Calculated properties

| crystal | case | functional | remark | result |
|---|---|---|---|---|
| the reaction IrCl(CO)3* → IrCl(CO)2* + CO* on Ir(111) precovered with 7.8 O per nm² | 1.03 nm² cell | harmonic transition-state theory on r2SCAN+rVV10//rev-vdW-DF2 | the same calculation in rev-vdW-DF2 missed its lab check on clean surfaces' barriers; the layer rearranges into a higher form than its reference, and a lower one may exist; may be too fast, as any rise to the separated fragments isn't counted | log10 of the forward rate constant in s⁻¹ (200 °C) 8.7; log10 of the forward rate constant in s⁻¹ (300 °C) 9.4; log10 of the forward rate constant in s⁻¹ (400 °C) 9.8; log10 of the reaction probability per collision from the gas (300 °C, if the layer doesn't block it) 0.0 |
| conversion of adsorbed ethylcyclopentadiene to surface-bound ethylcyclopentadienyl and atomic hydrogen on Rh(100) | EtCpH: 1-ethylcyclopentadiene | harmonic transition-state theory on RPBE//rev-vdW-DF2 | - | log10 of the forward rate constant in s⁻¹ (200 °C) 12.0; log10 of the forward rate constant in s⁻¹ (300 °C) 12.2; log10 of the forward rate constant in s⁻¹ (400 °C) 12.4; log10 of the backward rate constant in s⁻¹ (300 °C, per site at unit coverages) 3.4; log10 of the reaction probability per collision from the gas (300 °C) -0.1 |
| surface reaction Ru(CH3CH(CH2)CH3)Cl3(ads) + H(ads) → RuCl3(ads) + CH3CH(CH3)CH3(ads) on Al/Ru-terminated RuAl(110) | - | harmonic transition-state theory on RPBE//rev-vdW-DF2 | - | log10 of the forward rate constant in s⁻¹ (200 °C, per site at unit coverages) 4.5; log10 of the forward rate constant in s⁻¹ (300 °C, per site at unit coverages) 6.1; log10 of the forward rate constant in s⁻¹ (400 °C, per site at unit coverages) 7.3; log10 of the backward rate constant in s⁻¹ (300 °C, per site at unit coverages) 6.9 |
| reaction NiCp(NO)* → Ni(cyclo[CCHCHCHCH])(NO)* + H* on Al/Ni-terminated NiAl(110) precovered with 10.7 H per nm² | supercell area of 0.94 nm² | harmonic transition-state theory on RPBE//rev-vdW-DF2 | the layer rearranges into a higher form than its reference, and a lower one may exist; the barrier may be too high, as the path starts above the reactants' lowest state; may be too fast, as any rise to the separated fragments isn't counted | log10 of the forward rate constant in s⁻¹ (200 °C) -11.6; log10 of the forward rate constant in s⁻¹ (300 °C) -7.5; log10 of the forward rate constant in s⁻¹ (400 °C) -4.6 |
| reaction Hf(MeCp)(NH)* → Hf(MeCp)N* + H* on Hf/N-terminated HfN(100) | - | harmonic transition-state theory on rev-vdW-DF2 | this method missed its lab check on barriers; the barrier may be too low, as DFT didn't follow the whole path | log10 of the forward rate constant in s⁻¹ (200 °C) 3.1; log10 of the forward rate constant in s⁻¹ (300 °C) 4.8; log10 of the forward rate constant in s⁻¹ (400 °C) 5.9; log10 of the backward rate constant in s⁻¹ (300 °C, per site at unit coverages) 8.5 |
| the reaction Ti(CH3)* + H* → Ti* + CH4* on Si/Ti-terminated Ti5Si3(0001) | - | harmonic transition-state theory on r2SCAN+rVV10//rev-vdW-DF2 | the same calculation in rev-vdW-DF2 missed its lab check on barriers; run without spin, with rev-vdW-DF2's change with spin added; the program warned about an electronic state; the saddle is only one stage's, and another may be higher; DFT didn't follow the whole path | log10 of the forward rate constant in s⁻¹ (200 °C, per site at unit coverages) -5.3; log10 of the forward rate constant in s⁻¹ (300 °C, per site at unit coverages) -2.0; log10 of the forward rate constant in s⁻¹ (400 °C, per site at unit coverages) 0.3; log10 of the backward rate constant in s⁻¹ (300 °C, per site at unit coverages) 10.3 |
| the reaction Al(CH3CH(CH2)CH3)2* + CuI* → Al(CH3CH(CH2)CH3)2I* + Cu* on Al/Cu-terminated θ-CuAl2(101) | - | harmonic transition-state theory on rev-vdW-DF2 | this method missed its lab check on barriers; only an estimate, as no saddle converged | log10 of the forward rate constant in s⁻¹ (200 °C, per site at unit coverages) 8.9; log10 of the forward rate constant in s⁻¹ (300 °C, per site at unit coverages) 9.3; log10 of the forward rate constant in s⁻¹ (400 °C, per site at unit coverages) 9.6; log10 of the backward rate constant in s⁻¹ (300 °C, per site at unit coverages) 11.7 |
| dissociation of adsorbed C2H5 into adsorbed CH3 and CH2 on the Al-terminated (110) surface of D0₂₃ ZrAl3 | - | harmonic transition-state theory on RPBE//rev-vdW-DF2 | - | log10 of the forward rate constant in s⁻¹ (200 °C) -5.5; log10 of the forward rate constant in s⁻¹ (300 °C) -2.2; log10 of the forward rate constant in s⁻¹ (400 °C) 0.1; log10 of the backward rate constant in s⁻¹ (300 °C, per site at unit coverages) -5.4 |
| reaction ZrBr* + H* → Zr* + HBr* on Si-terminated ZrSi2(021) (axes c < a < b) | - | harmonic transition-state theory on optB88-vdW//rev-vdW-DF2 | the same calculation in rev-vdW-DF2 missed its lab check on barriers; the path's real top is probably higher; probably too high; only an estimate, as no saddle converged | log10 of the forward rate constant in s⁻¹ (200 °C, per site at unit coverages) -14.9; log10 of the forward rate constant in s⁻¹ (300 °C, per site at unit coverages) -9.8; log10 of the forward rate constant in s⁻¹ (400 °C, per site at unit coverages) -6.3 |
| elementary step *SiHN(CH3)2 → *SiN(CH3)2 + *H on tetragonal-phase MoSi2(110) with mixed Mo/Si termination | - | harmonic transition-state theory on RPBE//rev-vdW-DF2 | - | log10 of the forward rate constant in s⁻¹ (200 °C) 12.2; log10 of the forward rate constant in s⁻¹ (300 °C) 12.5; log10 of the forward rate constant in s⁻¹ (400 °C) 12.8; log10 of the backward rate constant in s⁻¹ (300 °C, per site at unit coverages) 13.1 |
| reaction Co(Me-amd)2* → Co(Me-amd)* + Me-amd* on Co/Si-terminated CoSi2(110) | Me-amd: N,N'-dimethylacetamidinate | harmonic transition-state theory on rev-vdW-DF2 | this method missed its lab check on barriers; DFT didn't follow the whole path | log10 of the forward rate constant in s⁻¹ (200 °C) 7.1; log10 of the forward rate constant in s⁻¹ (300 °C) 8.1; log10 of the forward rate constant in s⁻¹ (400 °C) 8.7; log10 of the backward rate constant in s⁻¹ (300 °C, per site at unit coverages) -15.1; log10 of the reaction probability per collision from the gas (300 °C) 0.0 |
| step Ru(acac)2(CO)2* → Ru(acac)(CO)2* + acac* on an Ru(0001) slab carrying 5.0 preadsorbed H per nm² | 1.59 nm² cell, acac: acetylacetonate | harmonic transition-state theory on RPBE//rev-vdW-DF2 | the search may have missed a lower arrangement of the layer; DFT didn't follow the whole path; may be too fast, as any rise to the separated fragments isn't counted; the reactant is unbound in this method, so this means little | log10 of the forward rate constant in s⁻¹ (200 °C) 4.3; log10 of the forward rate constant in s⁻¹ (300 °C) 5.9; log10 of the forward rate constant in s⁻¹ (400 °C) 7.0 |
| reaction IrCl(CO)3* → IrCl(CO)2* + CO* on Si-terminated IrSi(011) (axes b < a < c) precovered with 7.6 Cl per nm² | supercell area of 1.57 nm² | harmonic transition-state theory on r2SCAN+rVV10//rev-vdW-DF2 | the same calculation in rev-vdW-DF2 missed its lab check on clean surfaces' barriers; a bond is so stretched that an adsorbate may be little more than its pieces; the layer rearranges into a higher form than its reference, and a lower one may exist; an adsorbed state may be short-lived; it may split as it lands; may be too fast, as any rise to the separated fragments isn't counted | log10 of the forward rate constant in s⁻¹ (200 °C) 8.7; log10 of the forward rate constant in s⁻¹ (300 °C) 9.4; log10 of the forward rate constant in s⁻¹ (400 °C) 9.8 |
| elementary step MoO2Br2* → MoO2Br* + Br* on the Si termination of Mo3Si(110) at 7.4 nm⁻² Cl precoverage | supercell area of 1.35 nm² | harmonic transition-state theory on rev-vdW-DF2 | this method missed its lab check on clean surfaces' barriers; the layer rearranges into a higher form than its reference, and a lower one may exist; the barrier may be far too high, as the top wasn't joined to the reactant; no saddle, as the path falls straight to the products; may be too fast, as any rise to the separated fragments isn't counted | log10 of the forward rate constant in s⁻¹ (200 °C) 4.4; log10 of the forward rate constant in s⁻¹ (300 °C) 5.6; log10 of the forward rate constant in s⁻¹ (400 °C) 6.4; log10 of the reaction probability per collision from the gas (300 °C, if the layer doesn't block it) -1.6 |
| reaction AlCl* → Al* + Cl* on Al/Cu-terminated η2-CuAl(001) (axes b < c < a) | - | harmonic transition-state theory on r2SCAN+rVV10//rev-vdW-DF2 | the same calculation in rev-vdW-DF2 missed its lab check on barriers | log10 of the forward rate constant in s⁻¹ (200 °C) 7.8; log10 of the forward rate constant in s⁻¹ (300 °C) 8.7; log10 of the forward rate constant in s⁻¹ (400 °C) 9.2; log10 of the backward rate constant in s⁻¹ (300 °C, per site at unit coverages) 7.8; log10 of the reaction probability per collision from the gas (300 °C) 0.0 |
| dissociation of adsorbed Co(CO)3(NO) into adsorbed Co(CO)3 and NO on the Co/Si-terminated CoSi(100) surface bearing 12.8 H atoms per nm² | supercell area of 1.17 nm² | harmonic transition-state theory on optB88-vdW//rev-vdW-DF2 | the same calculation in rev-vdW-DF2 missed its lab check on clean surfaces' barriers; the layer rearranges into a higher form than its reference, and a lower one may exist; an adsorbed state may be short-lived; it may split as it lands; only an estimate, as no saddle converged; may be too fast, as any rise to the separated fragments isn't counted; further bonds break past the saddle | log10 of the forward rate constant in s⁻¹ (200 °C) 5.7; log10 of the forward rate constant in s⁻¹ (300 °C) 7.0; log10 of the forward rate constant in s⁻¹ (400 °C) 8.0 |